DFT results

Crystal	Symmetry	Theory	Remark	Result
Fe5Ge	P-3m1, No. 164	r²SCAN+DMFT at 600 K with a fixed double counting, paramagnetic, with an assumed rate for phonons	-	ρ_DMFT(600 K) 138 uOhm cm; DMFT thermopower in the paramagnetic state at 600 K -1 μV K⁻¹
HfCoGe	P-62m	r²SCAN+DMFT at 600 K with a fixed double counting, paramagnetic, with an assumed rate for phonons	with mostly assumed scattering	ρ_DMFT(600 K) 116 uOhm cm
GdCo2In	Pmma, No. 51	r²SCAN+DMFT at 600 K with a fixed double counting, paramagnetic, with an assumed rate for phonons	-	ρ_DMFT(600 K) 75.3 uOhm cm
YMn2B6	Immm, No. 71	r²SCAN+DMFT at 600 K with a fixed double counting, paramagnetic, with an assumed rate for phonons	with mostly assumed scattering	ρ_DMFT(600 K) 88 uOhm cm